r²SCAN+rVV10 predicts that the band of the Si-N stretch of NH bonded to Hf and Si (mixed with the Si-N stretch of NH2 bonded to Si; one mode per cell) at the reacting site after the step N-H* + HfCl4 → N-HfCl3* + HCl on (10-10) surface of β-Si₃N₄ bearing 4.5 NH₂ and 4.5 NH per square nanometer (1.3 nm² cell) (remark: not checked against measurements; the product may have lower forms) has an absolute IR intensity A per cell (E-field perpendicular to the surface) of 140 km/mol.

r²SCAN gives S on C's site with added H near the interface of SiO2 on 4H-SiC(11-20) (2.2 Å into the 4H-SiC from interface 1) (remark: one site in one model; one charge is only metastable; the same calculation in HSE06 missed its lab check) a thermodynamic transition level ε(+1/0) relative to the 4H-SiC valence band maximum of 2.66 eV.